1. Ag5Al4 (space group Immm), -2.4% biaxial strain in the (010) plane: rMS-RPBEl average DOS within approximately ±0.2 eV of the Fermi level 0.319 states/eV per atom
2. Sc2Ti3N4 (space group P-3m1), +2% biaxial strain in the (0001) plane: DFT (LDA) average DOS within approximately ±0.2 eV of the Fermi level 0.480 states/eV per atom
3. tungsten monocarbide (space group Fm-3m): DFT-PBEsol crystallographic density D_x 15.86 g/cm³, average distance from each atom to its closest neighbor 2.173 Å, lattice parameter a 4.345 Å, average nearest-neighbor distance at the 6-coordinate W site 2.173 Å [observed: a = 4.252 Å (β, B1 (rock-salt), single-phase cubic); WC (hexagonal, P-6m2): density 15630 kg/m³]
4. Au2AgK2FrP2 (space group C2/m): DFT-PBEsol hole effective mass m_h* harmonically averaged over directions 0.278 m0, G_Hill 12.86 GPa, E_VRH 33.34 GPa, optical transition energy (median) 3.080 eV, Poisson's ratio (Voigt–Reuss–Hill average) 0.296